calcium magnesium nitride (Ca₂MgN₂) (C2/m), +1% equibiaxial strain in (001), other strain components zero | hybrid DFT (HSE06) | calculated band gap 1.14 eV
MgZn₃S₂Se₂ (Pm) | hybrid DFT (HSE06) | calculated band gap 2.88 eV
Au-Zn-Al compound AuZnAl₄ (I4₁/amd) | DFT (PBEsol) | calculated band gap 0.00 eV
cesium lithium manganese telluride (CsLiMnTe₂) (I-4m2) | hybrid DFT (HSE06) (remark: not the ground state) | calculated band gap 2.26 eV
Sn₂Ge₂STeSe₂ (Pm) | PBE0 | calculated band gap 1.56 eV
potassium rhodium oxide (KRhO₂) (P-3m1) | r2SCAN+D3(BJ)-ATM | calculated band gap 1.94 eV
LaYInGe (Amm2) | DFT (r2SCAN) | calculated band gap 0.00 eV
BaZrTe3 (Cmmm) | r2SCAN+D3(BJ) | calculated band gap 0.00 eV
Sn₃S₅Te (P3m1) | hybrid DFT (HSE06) | calculated band gap 0.00 eV
tin niobium oxide (SnNb₂O₆) (C2/c) | hybrid DFT (HSE06) | calculated band gap 2.50 eV; vs experiment: optical gap 2.3 eV (powder, diffuse reflectance)
Ca₅B₃O₉F (Cm), ε_[010] = +0.75%, uniaxial | DD-r2SCANH | calculated band gap 8.07 eV
CdIn2SnN4 (I-42m), on the lattice of CdIn2GeN4 | hybrid DFT (HSE06) | calculated band gap 0.79 eV
magnesium cadmium telluride (MgCdTe₂) (P-4m2), biaxially strained by +1.5% in the (001) plane | hybrid DFT (HSE06) | calculated band gap 2.23 eV
2H-WSe₂ (P6₃/mmc) | r2SCAN+D3(BJ) | calculated band gap 1.11 eV; vs experiment: band gap 1.2 eV (2H, bulk, indirect)
tantalum molybdenum chromium nitride (TaMo₂CrN₂) (P4mm) | DFT (PBEsol) | calculated band gap 0.00 eV
Zr₄GeC₂As (P-6m2) | HSE03 | calculated band gap 0.00 eV
W-Nb-Mo compound WNbMo₃ (R3m) | LDA (VWN) | calculated band gap 0.00 eV
lithium aluminum hydride (Li₂AlH₅) (P4/mmm) | evGW0@PBEsol | calculated band gap 3.55 eV
La₂YC₃O₉F₃ (Amm2) | r2SCAN-L | calculated band gap 4.51 eV
Hf₂Se₂TeS (Pm) | HSE03 | calculated band gap 0.27 eV
Zr-Ta-Mo compound ZrTaMo₃ (Fmm2) | hybrid DFT (HSE06) | calculated band gap 0.00 eV
W-Cu-Al compound WCuAl (Imma) | LAK | calculated band gap 0.00 eV
Sn₃NO₄F₃ (R3) | DFT (PBEsol) | calculated band gap 1.63 eV
barium cadmium fluoride (BaCdF₄) (Cmc2₁) | DFT (LDA) | calculated band gap 3.63 eV
Sn3S3Se2Te (P3m1) | optB88-vdW | calculated band gap 0.00 eV
Ga₅PN₂Sb₂ (R3m) | hybrid DFT (HSE06) | calculated band gap 0.00 eV
Ca-Ag-Sn compound CaAg₂Sn₃ (P6/mmm), lattice fixed to that of BaAg₂Sn₃ | HSEsol | calculated band gap 0.00 eV
Bi₄SOSe₂Cl₄ (Cm), under uniaxial strain of +4.5% in the [001] direction, other dimensions fixed | HSE06+D3(BJ) | calculated band gap 2.18 eV
SrGeSO₆ (P312) | DFT (LDA) | calculated band gap 3.74 eV
NbBS (R-3m) | r2SCAN+D3(BJ) | calculated band gap 0.00 eV
C3BrN (P21/m), at 2 GPa | r2SCAN+D3(BJ) | calculated band gap 3.39 eV
Nb-Co-Ir compound Nb₄Co₃Ir (I4/mmm), under uniaxial strain of -4.5% in the [110] direction, other dimensions fixed | DFT (LDA) | calculated band gap 0.00 eV